Computed values

- tetragonal TaMo2W3 (P4/mmm, no. 123): DFT-PBEsol lowest zone-center optical phonon frequency (negative if imaginary) 92.24 cm-1, phonon-induced electrical resistivity parallel to the basal plane at room temperature 4.989 uOhm cm, ρc (phonon-limited, 300 K) 5.434 uOhm cm, electron-phonon coupling strength λ 0.251, electronic MFP λe (T = 300 K) 18.72 nm
- tetragonal TiCoPdGa (I-4m2, no. 119), at 4 GPa: DFT-r2SCAN lowest zone-center optical phonon frequency (negative if imaginary) 138.2 cm-1
- IrRhCdAl (F-43m): LDA+SOC lowest zone-center optical phonon frequency (negative if imaginary) 158.1 cm-1
- cubic Re3Si (Pm-3n, no. 223): PET-OMat-S (machine-learned potential) lowest zone-center optical phonon frequency (negative if imaginary) -55.27 cm-1